Computed values

Formula	Symmetry	Theory	ΔEf [eV per atom]
monoclinic W7Mo5	C2/m, #12	PET-OMat-S (machine-learned potential)	-0.01